Simulation summary

compound, case, method, mean length of its Si-O bonds to the surface (before the kick) [Å], mean Si-F bond length within the group (before the kick) [Å], total Bader charge of the group (before the kick) [e], Bader charge of the kicked Si (before the kick) [e], mean Bader charge of the O bonded to it (before the kick) [e]
"α-cristobalite SiO2(101) with 4.9 F per nm², then modified (O replaced by 2 F: 0.6 per nm²)", "recoil ejection of SiF2 from the surface, SiF2 recoiling as a unit along the outward normal, bound to the surface by 2 Si–O bonds, its Si initially 1.00 Å below the uppermost atom, 1.63 nm² supercell at 0 K", r2SCAN, 1.60, 1.58, 1.61, 3.26, -1.62